First-principles data

We ran r2SCAN meta-GGA on V3Cr4 (space group R-3) (+1% uniaxial strain along [0001]) and found that its a is 10.74 Å, its c-axis lattice parameter is 5.045 Å, its mass density is 7.133 g/cm³, its mean nearest-neighbour (NN) spacing is 2.473 Å, its smallest first-neighbour distance of chromium is 2.468 Å and its distance from Cr to its farthest first-shell neighbor is 2.528 Å.
We ran HSE06+D3 on Al1 As1 S1 Si1 (space group P3m1) (ε_biax = +0.5% in the (0001) plane) and found that its a is 3.646 Å, its c-axis lattice parameter is 7.991 Å, its mass density is 2.925 g/cm³, its mean nearest-neighbour (NN) spacing is 2.344 Å, its smallest first-neighbour distance of aluminum is 2.317 Å and its distance from Al to its farthest first-shell neighbor is 2.425 Å.
We ran r2SCAN meta-GGA on As1 Ga6 P5 (space group C222) and found that its a is 5.485 Å, its lattice constant b is 16.45 Å, its c-axis lattice parameter is 5.486 Å, its mass density is 4.350 g/cm³, its mean nearest-neighbour (NN) spacing is 2.367 Å and its smallest first-neighbour distance of gallium is 2.360 Å.
We ran DFT (PBEsol) on BaPuO3 (barium plutonium oxide) (space group Pm-3m) and found that its a is 4.349 Å, its mass density is 8.670 g/cm³ and its mean nearest-neighbour (NN) spacing is 2.354 Å. In experiments on it, a = 4.384 Å (cubic perovskite, X-ray powder diffraction) and the density is 8.52 g/cm³ (cubic).
When Ba1 Bi1 Ca1 O6 Sn1 (space group F-43m) is calculated with r2SCAN meta-GGA, the a is 8.432 Å, the mass density is 6.660 g/cm³, the mean nearest-neighbour (NN) spacing is 2.245 Å, the smallest first-neighbour distance of barium is 2.982 Å and the distance from Ba to its farthest first-shell neighbor is 2.982 Å.
When Sc2O3 (space group C2/m) is calculated with r2SCAN meta-GGA, the a is 11.86 Å, the lattice constant b is 3.161 Å, the c-axis lattice parameter is 6.777 Å, the mass density is 3.775 g/cm³, the mean nearest-neighbour (NN) spacing is 2.039 Å and the lattice angle β of the conventional cell is 107.2 deg. Measurements on Sc2O3 (Ia-3) find a density of 3.86 g/cm³ (calculated theoretical (pore-free) density).
When Li2 Na2 O2 S2 Zr1 (space group C2/m) is calculated with HSE06 hybrid DFT, the a is 11.93 Å, the lattice constant b is 3.394 Å, the c-axis lattice parameter is 8.296 Å, the mass density is 3.035 g/cm³, the mean nearest-neighbour (NN) spacing is 2.188 Å and the lattice angle β of the conventional cell is 126.3 deg.
When IrCu4Ag (space group P3m1) is calculated with r2SCAN meta-GGA, the a is 2.651 Å, the c-axis lattice parameter is 12.92 Å, the mass density is 11.70 g/cm³, the mean nearest-neighbour (NN) spacing is 2.560 Å, the smallest first-neighbour distance of iridium is 2.632 Å and the distance from Ir to its farthest first-shell neighbor is 2.929 Å.
When Sc4CoRu3C8 (scandium cobalt ruthenium carbide) (space group I-42m) (at 1.5 GPa) is calculated with r2SCAN meta-GGA, the a is 4.929 Å, the c-axis lattice parameter is 14.68 Å, the mass density is 5.942 g/cm³, the mean nearest-neighbour (NN) spacing is 1.769 Å, the smallest first-neighbour distance of ruthenium is 2.113 Å and the distance from Ru to its farthest first-shell neighbor is 2.207 Å.
When the Fe-Pd-Ni compound Fe2Pd3Ni3 (space group Pm) (ε_biax = +0.75% in the (001) plane) is calculated with DFT (PBEsol), the a is 4.459 Å, the lattice constant b is 2.656 Å, the c-axis lattice parameter is 8.595 Å, the mass density is 10.12 g/cm³, the mean nearest-neighbour (NN) spacing is 2.515 Å and the smallest first-neighbour distance of iron is 2.452 Å.
We ran HSE06+D3 on Al2 Cl2 S1 Se1 (space group Pm) (under uniaxial strain of +2.4% in the [010] direction) and found that its a is 6.388 Å, its lattice constant b is 3.792 Å, its c-axis lattice parameter is 6.360 Å, its mass density is 2.543 g/cm³, its mean nearest-neighbour (NN) spacing is 2.172 Å and its smallest first-neighbour distance of sulfur is 2.294 Å.
We ran r2SCAN meta-GGA on the Ta-Ru-Zn compound Ta8Ru3Zn (space group P4/mmm) (at 4 GPa) and found that its a is 3.195 Å, its c-axis lattice parameter is 19.07 Å, its mass density is 15.50 g/cm³, its mean nearest-neighbour (NN) spacing is 2.738 Å, its smallest first-neighbour distance of tantalum is 2.707 Å and its distance from Ta to its farthest first-shell neighbor is 3.249 Å.
When ordered CaAl1.5Ga2.5 (space group Amm2) (ε_biax = +3% in the (010) plane) is calculated with r2SCAN meta-GGA, the a is 6.357 Å, the lattice constant b is 6.040 Å, the c-axis lattice parameter is 11.05 Å, the mass density is 3.989 g/cm³, the mean nearest-neighbour (NN) spacing is 2.739 Å and the smallest first-neighbour distance of gallium is 2.551 Å.
When CdAl2O4 (cadmium aluminum oxide) (space group P2_1/m) (ε_biax = -1% in the (001) plane) is calculated with r2SCAN meta-GGA, the a is 5.512 Å, the lattice constant b is 3.677 Å, the c-axis lattice parameter is 7.107 Å, the mass density is 5.420 g/cm³, the mean nearest-neighbour (NN) spacing is 1.932 Å and the smallest first-neighbour distance of cadmium is 2.292 Å.
When ordered Ba0.5Ca0.5Al2Se2Te2 (space group C222) (under uniaxial strain of +0.75% in the [010] direction) is calculated with r2SCAN meta-GGA, the a is 6.505 Å, the lattice constant b is 11.75 Å, the c-axis lattice parameter is 11.45 Å, the mass density is 4.222 g/cm³, the mean nearest-neighbour (NN) spacing is 2.602 Å and the smallest first-neighbour distance of aluminum is 2.385 Å.
We ran DFT (PBEsol) on the Ta-Ru-Co-Al compound TaRuCoAl (space group Pmmm) and found that its a is 3.063 Å, its lattice constant b is 4.194 Å, its c-axis lattice parameter is 4.249 Å, its mass density is 11.19 g/cm³ and its mean nearest-neighbour (NN) spacing is 2.597 Å.
When CdMnSe2 (cadmium manganese selenide) (space group Cm) (ε_biax = -0.8% in the (001) plane) is calculated with r2SCAN meta-GGA, the a is 7.266 Å, the lattice constant b is 4.225 Å, the c-axis lattice parameter is 7.390 Å, the mass density is 5.041 g/cm³, the mean nearest-neighbour (NN) spacing is 2.560 Å and the smallest first-neighbour distance of manganese is 2.534 Å.
We ran HSE06 hybrid DFT on Al3 Ga2 N1 P4 (space group R3m) and found that its a is 3.721 Å, its c-axis lattice parameter is 45.68 Å, its mass density is 3.258 g/cm³ and its mean nearest-neighbour (NN) spacing is 2.217 Å.
When ZnTaVO6 (zinc tantalum vanadium oxide) (space group Cm) is calculated with HSE06 hybrid DFT, the a is 9.566 Å, the lattice constant b is 3.684 Å, the c-axis lattice parameter is 6.513 Å, the mass density is 6.162 g/cm³, the mean nearest-neighbour (NN) spacing is 1.802 Å and the lattice angle β of the conventional cell is 112.6 deg.
We ran r2SCAN meta-GGA on O2 Rb5 Rh1 Se1 (space group P4/mmm) and found that its a is 5.604 Å, its c-axis lattice parameter is 9.279 Å, its mass density is 3.654 g/cm³ and its mean nearest-neighbour (NN) spacing is 2.600 Å.
We ran r2SCAN meta-GGA on Ir2CoPdSi2 (iridium cobalt palladium silicide) (space group P3m1) (ε_biax = -2% in the (0001) plane) and found that its a is 3.958 Å, its c-axis lattice parameter is 11.52 Å, its mass density is 12.88 g/cm³, its mean nearest-neighbour (NN) spacing is 2.409 Å, its smallest first-neighbour distance of cobalt is 2.304 Å and its distance from Co to its farthest first-shell neighbor is 2.898 Å.
When Mo2N (space group I41/amd) (+1.6% uniaxial strain along [110]) is calculated with r2SCAN meta-GGA, the a is 4.288 Å, the c-axis lattice parameter is 7.885 Å, the mass density is 9.436 g/cm³, the mean nearest-neighbour (NN) spacing is 2.086 Å, the smallest first-neighbour distance of nitrogen is 2.086 Å and the distance from N to its farthest first-shell neighbor is 2.147 Å. Measurements on unstrained Mo2N (tetragonal, I41/amd) find a = 4.21, c = 8.06 Å. Measurements on unstrained Mo2N (β, tetragonal, I41/amd) find a density of 9.3 g/cm³.
We ran r2SCAN meta-GGA on Zr3VO (zirconium vanadium oxide) (space group Cmcm) (non-spin-polarized) and found that its a is 3.296 Å, its lattice constant b is 11.68 Å, its c-axis lattice parameter is 8.823 Å, its mass density is 6.661 g/cm³ and its mean nearest-neighbour (NN) spacing is 2.391 Å.
We ran r2SCAN meta-GGA on the W-Ru compound W2Ru5 (space group R-3m) (ε_biax = +1.2% in the (0001) plane) and found that its a is 2.758 Å, its c-axis lattice parameter is 46.27 Å, its mass density is 14.27 g/cm³, its mean nearest-neighbour (NN) spacing is 2.697 Å, its smallest first-neighbour distance of tungsten is 2.709 Å and its distance from W to its farthest first-shell neighbor is 2.758 Å.